Within HSE12, Cu<sub>4</sub>CaBaSi<sub>4</sub>N<sub>2</sub> (Cmmm, no. 65) (remark: doubtful: the cell and its end members may not have kept one structure) is found to have an energy of mixing from CaCu2Si2N and BaCu2Si2N in the I4/mmm structure of 19.01 meV/atom.